According to r²SCAN, interstitial Cl in amorphous In-Ga-Zn oxide (In:Ga:Zn = 3:2:1) (at a site where it rests at charge -1 as a chloride ion, with Cl bonded to In at 2.60 Å, In at 2.69 Å, Fermi level at the conduction band minimum, against ½Cl2) (remark: a learned potential made the glass; not checked against measurements; one site in one model; includes a lasting rearrangement of the glass) has a charged-state formation energy (q = -1) of -1.08 eV.
According to r²SCAN, an As vacancy near the Al2O3/In0.5Ga0.5As(001) interface with As termination (1.1 Å into the In0.5Ga0.5As from interface 1, the upper As-terminated (001) face of In0.5Ga0.5As against Al2O3, at a site bonded to 1 Al + 1 Ga + 1 In, Fermi level at the VBM of In0.5Ga0.5As, against grey As) (remark: one site in one model; a charge may be bound only by the small cell; not checked against measurements) has a ΔHf (q = 0) of 1.61 eV.
At the r2SCAN+rVV10//rev-vdW-DF2 level, atomic H on mixed-terminated (Al/Ir) IrAl(110) precovered with 7.8 CH3 species per nm² (1.02 nm² cell) (remark: the same calculation in rev-vdW-DF2 missed its lab check on clean surfaces) shows an energy of formation from H2(g) of -0.59 eV and an adsorption energy difference from the bare surface (positive if weaker) of 0.14 eV.
According to rev-vdW-DF2, Al(C2H5)(MeCp) adsorbed on Al-terminated D023-ZrAl3(110) (remark: this method missed its lab check; some starts fell apart, so it may be short-lived) has a ΔEf (vs. Al(s), CH4(g), H2(g)) of 6.37 eV.
According to RPBE//rev-vdW-DF2, SiHOC(CF3)(CHC(CF3)(O)) adsorbed on Ir(100) (remark: the same calculation in rev-vdW-DF2 missed its lab check) has a ΔE_form against gas-phase H2O, CH4, SiH4, HF and H2 of 9.43 eV.
According to HSE, a Ge vacancy near the interface of SiO2 on Si0.5Ge0.5(001) strained to Si (3.3 Å into the Si0.5Ge0.5 from interface 2, at a site bonded to 2 Ge + 2 Si, Fermi level at the VBM of Si0.5Ge0.5, against Ge) (remark: one site in one model; a nearby site is lower; a lower state of another sort isn't counted; includes a wider rearrangement of the stack; its rebonding leaves an atom further out short of a bond; not checked against measurements) has a ΔHf (q = -2) of 4.92 eV.
According to HSE, interstitial H near the interface of Si3N4 on the polar faces of GaN (1.0 Å into the amorphous Si3N4 from interface 1, the Ga face, (0001), of GaN against Si3N4, bonded to 1 N at charge +1, bonded to 1 Si at charge -1, Fermi level at the VBM of GaN, against H2 molecules) (remark: one site in one model; not checked against measurements) has a ΔHf (q = +1) of -2.63 eV.
At the rev-vdW-DF2 level, CH adsorbed on Si-terminated tetragonal WSi2(112) precovered with 12.1 O per nm² (1.24 nm² cell) (remark: this method missed its lab check on clean surfaces; the surface itself rearranges; the layer rearranges into a higher form than its reference, and a lower one may exist; may include a further rebuilding of the surface) shows a formation energy ΔEf with respect to gaseous CH4 and H2 of 1.63 eV and an adsorption energy difference from the bare surface (positive if weaker) of 0.86 eV.
According to r²SCAN, an O vacancy near the interface of SiO2 on GaN(1-100) (5.4 Å into the amorphous SiO2 from interface 1, at a site bonded to 2 Si, Fermi level at the VBM of GaN, against O2 molecules) (remark: one site in one model; not checked against measurements) has a ΔHf (q = +2) of 4.52 eV, a ΔHf (q = +1) of 5.44 eV and a ΔHf (q = 0) of 5.13 eV.
At the r²SCAN level, O_i near the SiO2/4H-SiC interface, polar (0001) and (000-1) faces (7.2 Å into the 4H-SiC from interface 1, the Si face, (0001), of 4H-SiC against SiO2, bonded to 1 C + 2 Si at charge +2, bonded to 4 Si at charge -2, Fermi level at the VBM of 4H-SiC, against O2 molecules) (remark: one site in one model; its depth differs with its charge; not checked against measurements) shows a ΔHf (q = +1) of 1.03 eV.
At the HSE level, N on O's site near the interface of Al2O3 on Al0.25Ga0.75N(0001) (1.0 Å into the amorphous Al2O3 from interface 1, the Ga face, (0001), of Al0.25Ga0.75N against Al2O3, at a site bonded to 2 Al + 1 Ga, Fermi level at the VBM of Al0.25Ga0.75N, against N2 molecules and O2 molecules) (remark: one site in one model; includes a wider rearrangement of the stack; not converged with the cell's size; not checked against measurements) shows a ΔHf (q = +4) of 1.20 eV and a ΔHf (q = +2) of 2.32 eV.
According to HSE, interstitial Si near the interface of SiO2 on Si3N4 (2.4 Å into the amorphous Si3N4 from interface 1, bonded to 2 N + 1 O + 1 Si at charge +2, bonded to 2 N + 1 Si at charge -2, Fermi level at the VBM of amorphous Si3N4, against Si) (remark: one site in one model; includes a wider rearrangement of the stack; not checked against measurements) has a ΔHf (q = +1) of 0.21 eV.
At the r2SCAN+rVV10//rev-vdW-DF2 level, SiHI2 adsorbed on the Si-terminated (011) surface of MnP-type RhSi (axes b < a < c) with 8.8 Cl per nm² adsorbed beforehand (1.58 nm² cell) (remark: the same calculation in rev-vdW-DF2 missed its lab check on clean surfaces) shows a formation energy relative to HI(g), SiH4(g) and H2(g) of -2.70 eV.
According to optB88-vdW//rev-vdW-DF2, SiH2Cl adsorbed on the silicon-terminated (112) face of tetragonal MoSi2 already covered with 5.6 iodine atoms per square nanometer (1.24 nm² cell) (remark: the same calculation in rev-vdW-DF2 missed its lab check on clean surfaces; the surface itself rearranges; the layer rearranges into a higher form than its reference, and a lower one may exist; an adsorbed state may be short-lived; the search may have missed a lower arrangement of the layer) has a formation energy relative to SiH4(g), HCl(g) and H2(g) of -0.73 eV and an adsorption energy difference from the bare surface (positive if weaker) of 1.00 eV.
According to r2SCAN+rVV10//rev-vdW-DF2, cyclo[CCHCHCHCH] adsorbed on Si-terminated NiSi2(111) precovered with 5.2 CH3 per nm² (1.15 nm² cell) (remark: the same calculation in rev-vdW-DF2 missed its lab check on clean surfaces) has a formation energy ΔEf with respect to gaseous CH4 and H2 of 6.68 eV and an adsorption energy difference from the bare surface (positive if weaker) of 0.47 eV.
At the RPBE//rev-vdW-DF2 level, SiF2N(CH3)2(ads) on the mixed Si–Ti termination of C54-TiSi2(131) (unit cell edges a < b < c) (remark: the same calculation in rev-vdW-DF2 missed its lab check) shows a ΔE_form against gas-phase CH4, NH3, SiH4, HF and H2 of -1.24 eV.
According to RPBE//rev-vdW-DF2, adsorbed Ni(CH3N(CH3)CH2C(CH3)O) fragment on the Al-terminated (10-11) facet of Ni2Al3 (remark: the same calculation in rev-vdW-DF2 missed its lab check) has an E_f [Ni(s)/CH4(g)/H2O(g)/NH3(g)/H2(g) references] of 4.69 eV.
At the r2SCAN+rVV10//rev-vdW-DF2 level, CH2 adsorbed on the (0001) surface of Ru precovered with 3.1 Me-amd per nm² (1.59 nm² cell, Me-amd: N,N'-dimethylacetamidinate) (remark: the same calculation in rev-vdW-DF2 missed its lab check on clean surfaces) shows a formation energy ΔEf with respect to gaseous CH4 and H2 of 0.65 eV.
At the RPBE//rev-vdW-DF2 level, the CHNC(CH3)NCH adsorbate on the Al/Ru-terminated RuAl(110) facet (remark: the same calculation in rev-vdW-DF2 missed its lab check; some starts fell apart, so it may be short-lived) shows a formation energy relative to CH4(g), NH3(g) and H2(g) of 6.25 eV.
According to r2SCAN+rVV10//rev-vdW-DF2, the SiCl2SiCl3 adsorbate on the Si/Ti-terminated Ti5Si3(0001) facet (remark: the same calculation in rev-vdW-DF2 missed its lab check; run without spin, with rev-vdW-DF2's change with spin added; the program warned about an electronic state; some starts fell apart, so it may be short-lived) has a formation energy relative to HCl(g), SiH4(g) and H2(g) of -6.96 eV.
According to RPBE//rev-vdW-DF2, CH2OH adsorbed on the Si-terminated HfSi(210) surface (b < c < a) (remark: the same calculation in rev-vdW-DF2 missed its lab check) has a formation energy relative to CH4(g), H2O(g) and H2(g) of 1.67 eV.
According to HISS, La on Si's site near the interface of SiO2 on Si0.75Ge0.25(001) strained to Si (1.7 Å into the amorphous SiO2 from interface 1, at a site bonded to 4 O, Fermi level at the VBM of Si0.75Ge0.25, against double hcp La and Si) (remark: one site in one model; a hybrid's energy for a metal is a doubtful reference; not checked against measurements) has a ΔHf (q = -1) of 0.71 eV.
According to r²SCAN, a vacant oxygen site near the boundary between amorphous SiO2 and the (-201) face of β-phase Ga2O3 (1.2 Å into the β-Ga2O3 from interface 2, at a site bonded to 3 Ga + 1 Si, Fermi level at the VBM of β-Ga2O3, against O2 molecules) (remark: one site in one model; not converged with the cell's size; not checked against measurements) has a ΔHf (q = +2) of 1.17 eV.
According to rev-vdW-DF2, adsorbed cyclo[CCHCHCHCH] on ScSi(010) with Sc/Si termination (lattice axes ordered c < a < b) (remark: this method missed its lab check) has a formation energy ΔEf with respect to gaseous CH4 and H2 of 4.79 eV.